DFT results

Within DFT (PBEsol), Cl interstitial at the 1/2⟨111⟩ 71° mixed dislocation in Mo in Im-3m, No. 229 (1/2⟨111⟩(110) slip system, dislocation line along ⟨111⟩, one defect every 8.1 Å along the dislocation) is found to have a Cl nearest-neighbour distance in bulk of 2.15 angstrom and a Löwdin charge of Cl in the bulk of 0.50 e.